Computed values

CuAu(101)/CaMoO4(112) stack
functional: r²SCAN+rVV10 with HSE06 band edges
barrier height Φ_Bn: 1.00 eV

RuO2(110) contact to 1L GaTe
functional: r²SCAN+rVV10
work of adhesion W_adh for rigid separation: 0.422 J m⁻²
interfacial spacing: 2.358 angstrom
work function Φ of the contact: 5.472 eV
change in vacuum level upon adsorption of the 2D material: -0.573 eV

RuAl(110) on ThO2(111) (fluorite structure)
functional: r²SCAN+rVV10 with HSE06 band edges
barrier height Φ_Bn: 2.25 eV

orthorhombic TiGe2(010) deposited on cubic PtIn2(111)
functional: r²SCAN+rVV10
work of interfacial separation: 1.58 J m⁻²
shortest interfacial contact distance: 2.49 angstrom
Φ(TiGe2) − Φ(PtIn2): 0.34 eV

F-43m SiGe(110) on P-4m2 Ga2AsP(100) [zincblende (110)], fit 3
functional: r²SCAN+rVV10 with HSE06 band edges
remark: this method missed its lab check
valence band discontinuity ΔE_v (positive if higher in SiGe): 0.46 eV
conduction band discontinuity ΔE_c (positive if higher in SiGe): -0.30 eV

amorphous Hf0.6Al0.4O1.31N0.33 on 4H-SiC
functional: r²SCAN with hybrid band edges
remark: a learned potential made the glass
valence band offset (barrier for holes from 4H-SiC into Hf0.6Al0.4O1.31N0.33): 1.276 eV

Re(0001)/W2C(101) stack
functional: r²SCAN+rVV10
work of separation (WoS): 4.66 J m⁻²
work of adhesion (capped at twice the metal surface energy): 4.66 J m⁻²
angle of contact: 63 degrees
interfacial separation: 1.67 angstrom

rhombohedral CaPdF6(01-12)/orthorhombic RuAs2(010) heterojunction
functional: r²SCAN+rVV10 with HSE06 band edges
valence band discontinuity ΔE_v (positive if higher in CaPdF6): -3.39 eV
conduction band discontinuity ΔE_c (positive if higher in CaPdF6): 0.05 eV